First-principles data

bare Si(100), with buckled dimers (p(2×2)), reaction GeH4 → GeH3* + H*, 1.18 nm² cell / r²SCAN+rVV10 / d(Ge–Si) of the new bond in the product: 2.38 Å / d(H–Si) of the new bond in the product: 1.49 Å